Q: What does transition-state theory on RPBE//r2SCAN+rVV10 give for the etch step (*Si)2(*SiCl)SiCl + HCl(g) → (*Si)(*SiCl)SiCl2 + *SiH (HCl breaking the Si-Si back bond; biaxially strained by +2%) on silicon (100) surface in the 2×1 reconstruction with one chlorine atom at each end of every dimer (1.23 nm² surface cell) (remark: r2SCAN+rVV10 missed its lab check on barriers)?
A: The log₁₀[r(1 Torr, 25 °C)/s⁻¹] for reaction from the gas phase (r per free site) is -32.4, the log₁₀[r(1 Torr, 250 °C)/s⁻¹] for reaction from the gas phase (r per free site) is -17.3 and the log₁₀[r(1 Torr, 600 °C)/s⁻¹] for reaction from the gas phase (r per free site) is -9.2.

Task: estimate the a collision-limit estimate on ωB97M(2)//PBE0-D3(BJ) result for the gas-phase reaction GeF2Cl2 → GeFCl2 + F (remark: not checked against measurements).
Answer: log10 of an upper bound on the high-pressure rate constant in s⁻¹ at 200 °C -38.4, log10 of an upper bound on the high-pressure rate constant in s⁻¹ at 300 °C -28.6 and log10 of an upper bound on the high-pressure rate constant in s⁻¹ at 400 °C -21.7

Task: estimate the HSE06 result for interstitial N next to interstitial N in wurtzite GaN in P63mc (charge +1, spin 1/2, about C1 symmetry, nucleus: N with 1 N at 1.39 Å and 3 Ga at 1.95 to 2.05 Å, 1.39 Å from the atom with the most spin).
Answer: ¹⁴N isotropic hyperfine coupling constant 5.20 MHz, ¹⁴N dipolar HFCC A<sub>dip</sub> (A∥ = A<sub>iso</sub> + 2A_dip) 3.11 MHz, ¹⁴N quadrupole coupling constant e²qQ/h 4.31 MHz, asymmetry parameter η 0.06, local spin population from Voronoi analysis 0.052 electrons and integrated s spin density inside the atomic PAW sphere 0.002 electrons

Task: estimate the r2SCAN-D4//ωB97X-D3(BJ) result for MoCl<sub>4</sub>⁻ formation from gaseous MoCl<sub>4</sub>(NH<sub>2</sub>) by electron-induced dipolar dissociation with loss of NH<sub>2</sub>⁺ (remark: not checked against measurements).
Answer: reaction threshold energy from thermochemistry at 0 K 10.78 eV

Q: What does scalar-relativistic r2SCAN give for a pair of neutral Ca and Y atoms in vacuum (lowest electronic state found, classical scattering, repulsive part of the potential, Y projectile on a stationary Ca target, lab-frame energy) (remark: not checked against measurements)?
A: The nuclear stopping cross section at 322 eV is 593 eV Å², the nuclear stopping cross section at 965 eV is 1050 eV Å², the nuclear stopping cross section at 3218 eV is 1760 eV Å² and the nuclear stopping cross section at 9655 eV is 2530 eV Å².

Q: What does r2SCAN+rVV10 give for a 6-atom Ag cluster on Mo(110) (lowest form found, unreacted with the surface) (remark: this method missed its lab check)?
A: The E<sub>b</sub> = [n E<sub>adatom</sub>/slab − E<sub>cluster</sub>/slab − (n − 1) E<sub>slab</sub>]/n is 0.19 eV, the E_(N−1) + E<sub>1</sub> − E<sub>N</sub> (adsorbed clusters and isolated adatom) is 0.30 eV, the ΔE per atom relative to bulk metal is -0.09 eV, the energy released per atom on forming the adsorbed cluster from free gas-phase atoms (positive if exothermic) is 3.26 eV, the reaction energy for dissociation into adsorbed fragments of 4 and 2 atoms is 0.46 eV and the reaction energy for dissociation into adsorbed fragments of 3 and 3 atoms is 0.50 eV.

Q: What does B2GP-PLYP-D3(BJ)//ωB97X-D3(BJ) give for gaseous IrF⁻ (quartet, anion of: iridium monofluoride)?
A: The ΔE<sub>el</sub>(quartet → doublet) is 0.33 eV.

Q: What does r2SCAN+rVV10 give for the reaction [C5H14NSi]* + AlMe2(OiPr) → Me* + [C5H14NSi]AlMe(OiPr)* (AlMe2(OiPr) = isopropoxodimethylaluminium) at a full inhibitor layer of (dimethylamino)trimethylsilane (bound by SiMe3(NMe2) → SiC5H14N* + ½ H2; 2.0 per nm²) on bare W(110) (1.48 nm² cell) (remark: not checked against measurements; other bonds change too)?
A: The ΔE<sub>rxn</sub> (separated reactants → adsorbed products) is -0.47 eV.